DFT results

The reaction O-H* + Ru(tmm)(CO)3 → O-Ru(CO)3(tmm·H)* (Ru(tmm)(CO)3 = tricarbonyl(trimethylenemethane)ruthenium) at a full inhibitor layer of bis(dimethylamino)dimethylsilane (bound by SiMe2(NMe2)2 + H* → SiC4H12N* + C2H7N; 2.3 per nm²), less one molecule per cell, on hydroxylated monoclinic ZrO$_2$($\bar{1}$11) with 4.5 bridging OH nm⁻² (1.33 nm² supercell, gas pressure 10 Pa) was studied in transition-state theory on HSE06-D3(BJ)//r2SCAN+rVV10 (remark: not checked against measurements; the product can fall back, so it assumes a further step that takes 1 s; with estimated vibrations), where its log10 of the net rate per site in s⁻¹ at 150 °C, ignoring competing reactions equals -10.4, its log10 of the net rate per site in s⁻¹ at 250 °C, ignoring competing reactions equals -11.0 and its log10 of the net rate per site in s⁻¹ at 350 °C, ignoring competing reactions equals -11.4.

The reaction Hf(NMe2)4 → HfC8H24N4(H)* (in which the surface's O-H bond parts, with what it took from the surface in brackets; Hf(NMe2)4 = tetrakis(dimethylamido)hafnium) at a full inhibitor layer of hexanethiol (bound by HexSH + OH* → C6H13S* + H2O; 4.2 per nm²), less one molecule per cell, on non-crystalline HfO$_2$ with 6.7 surface OH groups per square nanometer (1.19 nm² supercell, gas pressure 10 Pa) was studied in transition-state theory on rev-vdW-DF2//r2SCAN+rVV10 (remark: not checked against measurements; from a constrained structure, not a true saddle; one patch of a glass that a learned potential made; the product can fall back, so it assumes a further step that takes 1 s; the reference layer relaxed to a lower form; the top may be a constrained point on the way into the layer; with estimated vibrations), where its log10 of the net rate per site in s⁻¹ at 150 °C, ignoring competing reactions equals -12.6, its log10 of the net rate per site in s⁻¹ at 250 °C, ignoring competing reactions equals -14.2 and its log10 of the net rate per site in s⁻¹ at 350 °C, ignoring competing reactions equals -15.2.

Within transition-state theory on r2SCAN+rVV10, the reaction Hf(NMe2)4 → C8H23HfN4* + H* (by C-H scission; Hf(NMe2)4 = tetrakis(dimethylamido)hafnium) at a full inhibitor layer of 3-hexyne (bound by hexyne → C6H9* + ½ H2; 2.7 per nm²), less one molecule per cell, on bare Cu(111) slab (1.48 nm² supercell, gas pressure 10 Pa) (remark: not checked against measurements; an unconfirmed saddle; assumes that the H is carried off; the inhibitors move aside, over an unknown barrier; with estimated vibrations) is found to have a log10 of the net rate per site in s⁻¹ at 150 °C, ignoring competing reactions of -7.6, a log10 of the net rate per site in s⁻¹ at 250 °C, ignoring competing reactions of -7.2 and a log10 of the net rate per site in s⁻¹ at 350 °C, ignoring competing reactions of -6.9.

Within transition-state theory on optB88-vdW//r2SCAN+rVV10, the reaction O-H* + HfCp(OMe)3 → O-Hf(C5H5)(OMe)2* + MeOH (HfCp(OMe)3 = (cyclopentadienyl)trimethoxohafnium) at a full inhibitor layer of bis(dimethylamino)dimethylsilane (bound by SiMe2(NMe2)2 + H* → SiC4H12N* + C2H7N; 2.1 per nm²) on non-crystalline SiO$_2$ with 4.1 surface OH groups per square nanometer (1.45 nm² supercell, gas pressure 10 Pa) (remark: not checked against measurements; one patch of a glass that a learned potential made; the slab has a lower form; with estimated vibrations) is found to have a log10 of the net rate per site in s⁻¹ at 150 °C, ignoring competing reactions of -2.9, a log10 of the net rate per site in s⁻¹ at 250 °C, ignoring competing reactions of -3.5 and a log10 of the net rate per site in s⁻¹ at 350 °C, ignoring competing reactions of -3.9.

Within transition-state theory on rev-vdW-DF2//r2SCAN+rVV10, the reaction Mo(PhEt)2 → C16H19Mo* + H* (by C-H scission; Mo(PhEt)2 = bis(ethylbenzene)molybdenum) at a full inhibitor layer of butylphosphonic acid (bound by BuPO3H2 → PC4H10O3* + ½ H2; 5.4 per nm²) on bare W(110) slab (1.48 nm² supercell, gas pressure 10 Pa) (remark: not checked against measurements; from a constrained structure, not a true saddle; the final products' energy is unknown; with estimated vibrations) is found to have a log10 of the net rate per site in s⁻¹ at 150 °C, ignoring competing reactions of -81.2, a log10 of the net rate per site in s⁻¹ at 250 °C, ignoring competing reactions of -66.3 and a log10 of the net rate per site in s⁻¹ at 350 °C, ignoring competing reactions of -56.1.

Within transition-state theory on r2SCAN+rVV10, the reaction Ru(EtCp)2 → C14H17Ru* + H* (by C-H scission, on the surface's metal atoms; Ru(EtCp)2 = bis(ethylcyclopentadienyl)ruthenium) at a full inhibitor layer of aniline (bound by aniline → C6H6N* + ½ H2; 4.5 per nm²) on clean TiN(100) (1.78 nm² supercell, gas pressure 10 Pa) (remark: not checked against measurements; from a constrained structure, not a true saddle; the final products' energy is unknown; with estimated vibrations) is found to have a log10 of the net rate per site in s⁻¹ at 150 °C, ignoring competing reactions of -28.5, a log10 of the net rate per site in s⁻¹ at 250 °C, ignoring competing reactions of -23.3 and a log10 of the net rate per site in s⁻¹ at 350 °C, ignoring competing reactions of -19.6.

Within transition-state theory on rev-vdW-DF2//r2SCAN+rVV10, the reaction Ru(PhEt)(Et-chd) → Ru(PhEt)* + Et-chd* (Ru(PhEt)(Et-chd) = (1-ethyl-1,4-cyclohexadiene)(ethylbenzene)ruthenium) at a full inhibitor layer of 3-hexyne (bound by hexyne → C6H9* + ½ H2; 3.2 per nm²) on bare Ru(0001) slab (1.57 nm² supercell, gas pressure 10 Pa) (remark: not checked against measurements; a structure isn't fully relaxed; from a constrained structure, not a true saddle; its electronic state is in doubt; the final products' energy is unknown; the inhibitors move aside, over an unknown barrier; with estimated vibrations) is found to have a log10 of the net rate per site in s⁻¹ at 150 °C, ignoring competing reactions of -89.8, a log10 of the net rate per site in s⁻¹ at 250 °C, ignoring competing reactions of -72.7 and a log10 of the net rate per site in s⁻¹ at 350 °C, ignoring competing reactions of -61.0.

The reaction Mo(CO)6 → Mo(CO)5* + CO at a full inhibitor layer of butyltrihydroxysilane (bound by Si(nBu)(OH)3 + NH2* → SiC4H11O3* + NH3; 3.4 per nm²), less one molecule per cell, on amorphous Si3N4 with 4.3 NH2 and 4.3 NH per nm² (1.16 nm² cell, gas at 10 Pa) was studied in transition-state theory on r2SCAN+rVV10 (remark: not checked against measurements; from a constrained structure, not a true saddle; its edge-sharing tetrahedra may be unusually reactive; one patch of a glass that a learned potential made; the reference layer relaxed to a lower form; the slab has a lower form; with estimated vibrations), where its log10 of the net rate per site in s⁻¹ at 150 °C, ignoring competing reactions equals -10.2, its log10 of the net rate per site in s⁻¹ at 250 °C, ignoring competing reactions equals -8.3 and its log10 of the net rate per site in s⁻¹ at 350 °C, ignoring competing reactions equals -7.0.

Within transition-state theory on HSE06-D3(BJ)//r2SCAN+rVV10, the reaction O-[C4H12NSi]* + MoO2Cl2 → O-MoOCl2(O[C4H12NSi])* at a full inhibitor layer of bis(dimethylamino)dimethylsilane (bound by SiMe2(NMe2)2 + H* → SiC4H12N* + C2H7N; 1.8 per nm²), less one molecule per cell, on non-crystalline Al$_2$O$_3$ with 7.2 surface OH groups per square nanometer (1.11 nm² supercell, gas pressure 10 Pa) (remark: not checked against measurements; an unconfirmed saddle; one patch of a glass that a learned potential made; other bonds change too; the product can fall back, so it assumes a further step that takes 1 s; the slab has a lower form; with estimated vibrations) is found to have a log10 of the net rate per site in s⁻¹ at 250 °C, ignoring competing reactions of -4.1, a log10 of the net rate per site in s⁻¹ at 400 °C, ignoring competing reactions of -5.4 and a log10 of the net rate per site in s⁻¹ at 550 °C, ignoring competing reactions of -6.9.

The reaction Mo(NtBu)2(NMe2)2 → Mo(NtBu)2(NMe2)* + NMe2* (Mo(NtBu)2(NMe2)2 = bis(tert-butylimido)bis(dimethylamido)molybdenum) on W native oxide, modeled as a-WO$_3$ with 4.1 OH/nm² (1.46 nm² supercell, gas pressure 10 Pa) was studied in transition-state theory on HSE06-D3(BJ)//r2SCAN+rVV10 (remark: r2SCAN+rVV10 missed its lab check on sticking probabilities; a lower path may exist; one patch of a glass that a learned potential made; the product can fall back, so it assumes a further step that takes 1 s; with estimated vibrations), where its log10 of the net rate per site in s⁻¹ at 150 °C, ignoring competing reactions equals -1.7, its log10 of the net rate per site in s⁻¹ at 250 °C, ignoring competing reactions equals -4.8, its log10 of the net rate per site in s⁻¹ at 350 °C, ignoring competing reactions equals -6.9 and its log10 of the net rate per site in s⁻¹ at 450 °C, ignoring competing reactions equals -8.4.

Within transition-state theory on optB88-vdW//r2SCAN+rVV10, the reaction C5H7O2* + H2 → Hacac + H* at a full inhibitor layer of acetylacetone (enol) (bound by Hacac + OH* → C5H7O2* + H2O; 2.8 per nm²) on Cu$_2$O(100) with bridging OH at an areal density of 5.6/nm², standing in for copper's native oxide (1.43 nm² supercell, gas pressure 10 Pa) (remark: r2SCAN+rVV10 missed its lab check on layers' densities and losses; a higher saddle may lie on the way) is found to have a log10 of the net rate per site in s⁻¹ at 150 °C, ignoring competing reactions of -9.1, a log10 of the net rate per site in s⁻¹ at 250 °C, ignoring competing reactions of -6.8, a log10 of the net rate per site in s⁻¹ at 350 °C, ignoring competing reactions of -5.2 and a log10 of the net rate per site in s⁻¹ at 450 °C, ignoring competing reactions of -4.1.

Within transition-state theory on r2SCAN+rVV10, the reaction MoO2Cl2 → MoO2Cl2* (between the inhibitors) at a full inhibitor layer of trimethoxy(propyl)silane (bound by Si(nPr)(OMe)3 → SiC5H13O2* + CH2O* + ½ H2; 2.0 per nm²) on bare Mo(110) slab (1.54 nm² supercell, gas pressure 10 Pa) (remark: not checked against measurements; from a constrained structure, not a true saddle; the adsorbed precursor is ionized, so this holds only at about one per cell; the top may be a constrained point on the way into the layer; with estimated vibrations) is found to have a log10 of the net rate per site in s⁻¹ at 250 °C, ignoring competing reactions of 4.2, a log10 of the net rate per site in s⁻¹ at 400 °C, ignoring competing reactions of 4.2 and a log10 of the net rate per site in s⁻¹ at 550 °C, ignoring competing reactions of 4.1.

Within transition-state theory on optB88-vdW//r2SCAN+rVV10, the reaction [C2H3O2]* + HfCl4 → Cl* + [C2H3O2]HfCl3* at a full inhibitor layer of acetic acid (bound by AcOH + OH* → C2H3O2* + H2O; 3.9 per nm²), less one molecule per cell, on amorphous Ta2O5 with 4.7 OH per nm² (1.27 nm² cell, gas at 10 Pa) (remark: not checked against measurements; from a constrained structure, not a true saddle; in the adsorbed product the ligand only bridges to the surface; one patch of a glass that a learned potential made; the product can fall back, so it assumes a further step that takes 1 s; the slab has a lower form; with estimated vibrations) is found to have a log10 of the net rate per site in s⁻¹ at 150 °C, ignoring competing reactions of -0.5, a log10 of the net rate per site in s⁻¹ at 250 °C, ignoring competing reactions of -0.4 and a log10 of the net rate per site in s⁻¹ at 350 °C, ignoring competing reactions of -0.4.